Calculated properties

Calculations on the reactant complex of the gas-phase protolysis Ir(Me-amd)(CO)2 + HCOOH → Ir(HCOO)(CO)2 + HMe-amd (singlet; HMe-amd: N,N'-dimethylacetamidine, Me-amd: N,N'-dimethylacetamidinate) with ωB97M-V//ωB97X-D3(BJ) (remark: not checked against measurements) yield a ΔH(298 K) relative to separated reactants of -40.3 kJ/mol. Calculations on the reactant complex of the gas-phase addition Mo((CH3)3CN)2Cl2 + NH3 → Mo((CH3)3CNH)((CH3)3CN)(NH2)Cl2 (multiplicity = 1) with PW6B95-D3(BJ)//ωB97X-D3(BJ) (remark: not checked against measurements) yield a ΔH(298 K) relative to separated reactants of -62.9 kJ/mol.